With r²SCAN, we obtain for AuBrF (space group Ibam) a net magnetization of 0.00 μB/atom. Calculations on TbMgAg (space group P-62m, no. 189) with GGA-PBE (remark: 4f moments left out) yield a net magnetization of 0.00 μB/atom. Calculations on ScHfFe3Ir (space group P63mc) with GGA-PBE yield a max. atomic moment of 1.62 Bohr magnetons, a magnetic polarization J of 0.00 T, a Fermi-level spin polarization magnitude of 0.0 % and an energy advantage of parallel spin alignment over the best alternative arrangement of -38 meV per magnetic atom. With GGA-PBE, we obtain for CsCu3Se2 (space group P-3m1, no. 164) a volumetric mass density of 4.30 g/cc, an E_compound − E_competing phases of -15 meV atom⁻¹ and a cohesive energy of 3.22 eV atom⁻¹.